Simulation summary

1. IrSnTe4 (C2): PET-MAD-S 1.6 (machine-learned potential) shear modulus (VRH average) 16.05 GPa, Young's modulus (Voigt–Reuss–Hill average) 42.17 GPa, highest Gamma-point phonon wavenumber of the calculated cell 156.5 1/cm, configurational energy (C2/m ordering taken as zero) 8.789 meV atom⁻¹, isotropic Poisson ratio (VRH) 0.314, vL (polycrystal) 2.707 km/s
2. Ti5IrGa2 (I4/mmm): MACE-MPA-0 (machine-learned potential) shear modulus (VRH average) 42.67 GPa, Young's modulus (Voigt–Reuss–Hill average) 115.4 GPa, elastic stiffness coefficient c11 202.1 GPa, elastic stiffness coefficient c12 92.79 GPa, elastic stiffness coefficient c13 109.7 GPa, elastic stiffness coefficient c33 147.9 GPa
3. SrMnZn3 (Pm-3m): SevenNet-l3i5 (machine-learned potential) (remark: not the ground state) shear modulus (VRH average) 17.02 GPa, Young's modulus (Voigt–Reuss–Hill average) 45.68 GPa, highest Gamma-point phonon wavenumber of the calculated cell 266.3 1/cm, isotropic Poisson ratio (VRH) 0.342
4. Sr2AsBr (R-3m): SevenNet-l3i5 (machine-learned potential) shear modulus (VRH average) 14.88 GPa, Young's modulus (Voigt–Reuss–Hill average) 38.33 GPa, elastic stiffness coefficient c11 49.19 GPa, elastic stiffness coefficient c12 19.95 GPa, elastic stiffness coefficient c13 20.96 GPa, elastic stiffness coefficient c33 49.23 GPa
5. FeIn3 (P42/mnm): r2SCAN (remark: doubtful: a missing or small moment may come from starting with too little spin, or none) shear modulus (VRH average) 50.16 GPa, Young's modulus (Voigt–Reuss–Hill average) 126.0 GPa, elastic stiffness coefficient c11 150.2 GPa, elastic stiffness coefficient c12 57.65 GPa, elastic stiffness coefficient c13 62.27 GPa
6. delafossite ScAgO2 (R-3m): PBEsol shear modulus (VRH average) 39.45 GPa, Young's modulus (Voigt–Reuss–Hill average) 108.0 GPa, elastic stiffness coefficient c11 210.2 GPa, elastic stiffness coefficient c12 69.31 GPa, elastic stiffness coefficient c13 90.98 GPa
7. IrRu8 (I4/mmm): SevenNet-l3i5 (machine-learned potential) shear modulus (VRH average) 99.70 GPa, Young's modulus (Voigt–Reuss–Hill average) 271.5 GPa, elastic stiffness coefficient c11 490.3 GPa, elastic stiffness coefficient c12 199.5 GPa, elastic stiffness coefficient c13 288.1 GPa, elastic stiffness coefficient c33 414.0 GPa
8. Na3Sr3Sb2Bi (P-62m): PBEsol shear modulus (VRH average) 22.26 GPa, Young's modulus (Voigt–Reuss–Hill average) 53.65 GPa, elastic stiffness coefficient c11 54.50 GPa, elastic stiffness coefficient c12 13.89 GPa, elastic stiffness coefficient c13 18.24 GPa
9. BAl3P2As2 (Cmm2): PET-MAD-S 1.6 (machine-learned potential) shear modulus (VRH average) 58.03 GPa, Young's modulus (Voigt–Reuss–Hill average) 142.2 GPa, isotropic Poisson ratio (VRH) 0.225, empirically predicted hardness HV 8.763 GPa, vL (polycrystal) 7.068 km/s, shear sound speed (polycrystalline) 4.209 km/s
10. Lu4ZrAg5 (P4/mmm), on the lattice of Sc4ZrAg5: PET-OMat-S (machine-learned potential) shear modulus (VRH average) 32.23 GPa, Young's modulus (Voigt–Reuss–Hill average) 88.34 GPa, elastic stiffness coefficient c11 135.2 GPa, elastic stiffness coefficient c12 102.4 GPa, elastic stiffness coefficient c13 102.6 GPa, elastic stiffness coefficient c33 135.4 GPa
11. Ti3ZrIn2C2 (P-3m1): PET-OMAD-S (machine-learned potential) shear modulus (VRH average) 83.08 GPa, Young's modulus (Voigt–Reuss–Hill average) 203.1 GPa, elastic stiffness coefficient c11 244.0 GPa, elastic stiffness coefficient c12 68.20 GPa, elastic stiffness coefficient c13 60.87 GPa, elastic stiffness coefficient c33 228.9 GPa
12. MgCoSn2O6 (R3): SevenNet-l3i5 (machine-learned potential) shear modulus (VRH average) 55.38 GPa, Young's modulus (Voigt–Reuss–Hill average) 146.5 GPa, elastic stiffness coefficient c11 245.2 GPa, elastic stiffness coefficient c12 120.1 GPa, elastic stiffness coefficient c13 83.30 GPa, elastic stiffness coefficient c33 195.5 GPa
13. Bi2Se2Te (R3m): rVV10 shear modulus (VRH average) 21.02 GPa, Young's modulus (Voigt–Reuss–Hill average) 53.07 GPa, relative total energy (Pm phase taken as zero) -29.22 meV atom⁻¹, isotropic Poisson ratio (VRH) 0.262
14. WCo2 (Fd-3m): PET-OMat-S (machine-learned potential) shear modulus (VRH average) 119.7 GPa, Young's modulus (Voigt–Reuss–Hill average) 306.5 GPa, elastic stiffness coefficient c11 380.0 GPa, elastic stiffness coefficient c12 158.4 GPa, elastic stiffness coefficient c44 126.0 GPa, isotropic Poisson ratio (VRH) 0.280
15. K2ScTlI6 (R3): PET-MAD-S 1.6+D3(BJ) (machine-learned potential) shear modulus (VRH average) 4.67 GPa, Young's modulus (Voigt–Reuss–Hill average) 12.41 GPa, elastic stiffness coefficient c11 20.08 GPa, elastic stiffness coefficient c12 11.75 GPa, elastic stiffness coefficient c13 9.20 GPa, elastic stiffness coefficient c33 13.06 GPa
16. InAl4N2As3 (R3m): SevenNet-0 (machine-learned potential) shear modulus (VRH average) 25.40 GPa, Young's modulus (Voigt–Reuss–Hill average) 68.45 GPa, elastic stiffness coefficient c11 101.8 GPa, elastic stiffness coefficient c12 58.37 GPa, elastic stiffness coefficient c13 53.98 GPa, elastic stiffness coefficient c33 142.8 GPa
17. MgScNO (Pbcm): SevenNet-0 (machine-learned potential) shear modulus (VRH average) 58.56 GPa, Young's modulus (Voigt–Reuss–Hill average) 152.9 GPa, isotropic Poisson ratio (VRH) 0.305, vL (polycrystal) 7.973 km/s, shear sound speed (polycrystalline) 4.220 km/s, Debye temperature ΘD from the average sound velocity 604.6 K
18. Rb2MgZnF6 (Fm-3m): PBEsol shear modulus (VRH average) 40.63 GPa, Young's modulus (Voigt–Reuss–Hill average) 103.4 GPa, elastic stiffness coefficient c11 124.7 GPa, elastic stiffness coefficient c12 51.10 GPa, elastic stiffness coefficient c44 43.41 GPa
19. MnFe2CoNi (P4mm): PET-OMat-S (machine-learned potential) shear modulus (VRH average) 60.28 GPa, Young's modulus (Voigt–Reuss–Hill average) 156.3 GPa, elastic stiffness coefficient c11 238.9 GPa, elastic stiffness coefficient c12 15.82 GPa, elastic stiffness coefficient c13 116.3 GPa, elastic stiffness coefficient c33 196.2 GPa
20. Rb2K2CdBi2 (R-3m): SevenNet-l3i5 (machine-learned potential) shear modulus (VRH average) 3.79 GPa, Young's modulus (Voigt–Reuss–Hill average) 9.98 GPa, elastic stiffness coefficient c11 16.32 GPa, elastic stiffness coefficient c12 5.80 GPa, elastic stiffness coefficient c13 5.61 GPa, elastic stiffness coefficient c33 15.00 GPa
21. HfZrCo2B6 (C2/m): MACE-MPA-0 (machine-learned potential) shear modulus (VRH average) 165.2 GPa, Young's modulus (Voigt–Reuss–Hill average) 410.8 GPa, isotropic Poisson ratio (VRH) 0.243, vL (polycrystal) 7.733 km/s, shear sound speed (polycrystalline) 4.505 km/s, Debye temperature ΘD from the average sound velocity 709.3 K
22. CoPdSi4 (P4/mmm): PET-OMat-S (machine-learned potential) shear modulus (VRH average) 42.99 GPa, Young's modulus (Voigt–Reuss–Hill average) 116.4 GPa, elastic stiffness coefficient c11 206.0 GPa, elastic stiffness coefficient c12 81.60 GPa, elastic stiffness coefficient c13 111.4 GPa, elastic stiffness coefficient c33 171.4 GPa
23. Ta4AlPb (I422): PET-OMAD-S (machine-learned potential) shear modulus (VRH average) 66.57 GPa, Young's modulus (Voigt–Reuss–Hill average) 176.1 GPa, elastic stiffness coefficient c11 247.5 GPa, elastic stiffness coefficient c12 122.2 GPa, elastic stiffness coefficient c13 121.5 GPa, elastic stiffness coefficient c33 267.5 GPa
24. MgPt4Ag (F-43m): PBEsol shear modulus (VRH average) 70.95 GPa, Young's modulus (Voigt–Reuss–Hill average) 188.8 GPa, elastic stiffness coefficient c11 251.0 GPa, elastic stiffness coefficient c12 153.7 GPa, elastic stiffness coefficient c44 91.34 GPa, isotropic Poisson ratio (VRH) 0.331